Computed values

- reaction RuCp2(g) + 15 H2(g) → Ru(s) + 10 CH4(g): ωB97M(2) with measured sublimation enthalpies (remark: the same calculation in ωB97M-V missed its lab check) reaction enthalpy at 298 K -10.16 eV
- reaction Rh(C2H4)2(acac)(g) + 1/2 CH3CH2OH(g) → Rh(s) + 3/2 CH2CO(g) + 2 C2H4(g) + C2H2(g) + CO(g) + 5/2 H2(g), acac: acetylacetonate: ωB97M-V with measured sublimation enthalpies (remark: this method missed its lab check) reaction enthalpy at 298 K 5.20 eV
- reaction 2 AlH3(N(CH3)3)(g) + MoO2Cl2(g) → Mo(s) + 2 AlCl(g) + N(CH3)3(g) + HCN(g) + 2 CO(g) + 7 H2(g): ωB97M-V with measured sublimation enthalpies (remark: this method missed its lab check) reaction enthalpy at 298 K 4.41 eV
- reaction Ir(MeCp)(cod)(g) + 75/2 O3(g) → Ir(s) + 14 CO2(g) + 75/2 O2(g) + 19/2 H2O(g), cod: 1,5-cyclooctadiene: CCSD(T) with measured sublimation enthalpies reaction enthalpy at 298 K -138.72 eV